Computed values

At the DFT (PBE) level, A-type Pr2O3 (uniaxial ε_[1-100] = -4.5%, ε⊥ = 0) shows a density of states N(E) averaged over approximately EF ± 0.2 eV of 1.777 states/eV per atom, a spin polarization near the Fermi level of 100 %, a largest single-site spin moment (m_max) of 1.818 Bohr magnetons, an E(ε) − E(0) of 21.64 meV per atom and a tension-positive uniaxial stress of -10.55 GPa.
According to PW91, intermetallic CuAl2 (space group I4/mmm) ((001)-plane biaxial strain: +2.4%, cell clamped out of plane) has a density of states N(E) averaged over approximately EF ± 0.2 eV of 0.365 states/eV per atom and an avg. Fermi velocity vF of 11.29 10⁵ m/s.
According to SCAN, LiAc4HgGe2 (space group R-3m) (+3% uniaxial strain along [0001]) has a density of states N(E) averaged over approximately EF ± 0.2 eV of 0.859 states/eV per atom.
At the DFT (r2SCAN) level, intermetallic RuAl4 (space group C2/m) (10 GPa) shows a density of states N(E) averaged over approximately EF ± 0.2 eV of 0.267 states/eV per atom.
According to DFT (r2SCAN), the tantalum iron germanide TaFeGe (space group P-62m) (in the CrFeGe lattice) has a density of states N(E) averaged over approximately EF ± 0.2 eV of 0.325 states/eV per atom, a spin polarization near the Fermi level of 28.16 % and a largest single-site spin moment (m_max) of 1.458 Bohr magnetons.
At the r2SCAN+rVV10 level, intermetallic Mn3AuZn2 (space group Cmmm) (+1.6% [001] uniaxial strain) shows a density of states N(E) averaged over approximately EF ± 0.2 eV of 0.434 states/eV per atom, a spin polarization near the Fermi level of -24.25 % and a largest single-site spin moment (m_max) of 3.824 Bohr magnetons.
According to DFT (PBEsol), the titanium nickel silicide TiNiSi2 (space group P4/mmm) has a density of states N(E) averaged over approximately EF ± 0.2 eV of 0.476 states/eV per atom and an avg. Fermi velocity vF of 4.319 10⁵ m/s.
At the DFT (LDA) level, In2GaNAs2 (space group Imm2) shows a density of states N(E) averaged over approximately EF ± 0.2 eV of 0.093 states/eV per atom.
According to rSCAN, intermetallic AuSn3 (space group P4/mmm) (remark: doubtful) has a density of states N(E) averaged over approximately EF ± 0.2 eV of 0.534 states/eV per atom and an avg. Fermi velocity vF of 8.590 10⁵ m/s.
According to DFT (LDA), Ru3Ir2Co (space group C2/m) (-0.5% biaxial strain in the (100) plane) has a density of states N(E) averaged over approximately EF ± 0.2 eV of 1.028 states/eV per atom and a largest single-site spin moment (m_max) of 0.003 Bohr magnetons.
According to DFT (PBE), intermetallic NbCo2 (space group Fd-3m) has a density of states N(E) averaged over approximately EF ± 0.2 eV of 1.555 states/eV per atom.
At the rev-vdW-DF2 level, AlBNAs (space group Cm) (in the AlBNP lattice) shows a density of states N(E) averaged over approximately EF ± 0.2 eV of 0.122 states/eV per atom.